DFT results

When [Ca(NH<sub>3</sub>)(OH)(H<sub>2</sub>O)<sub>5</sub>]+ in aqueous media (capped trigonal prismatic, singlet) is calculated with B3LYP-D4/C-PCM with 12 explicit outer waters, the mean coordination bond length ⟨Ca–NH3⟩ is 2.523 Å, the average Ca–O distance to the hydroxo ligands is 2.333 Å, the average Ca–O<sub>w</sub> bond distance is 2.499 Å, the number of solute–H···OH₂ hydrogen bonds to the outer waters is 10 and the number of H-bonds accepted by the solute from the outer waters is 6.